Computed values

RPA@PBEsol on r2SCAN+rVV10 geometries run on parallel bilayer of boron phosphide on WS2 midway between AbA Bc and AbA Ca stacking, stacking notation starts at the bottom, capitals mark anions, common in-plane lattice imposed on the layers (remark: not checked against measurements; sensitive to the layer spacing, which this method didn't relax) finished: energy relative to AbA Bc stacking = 22.67 meV per unit cell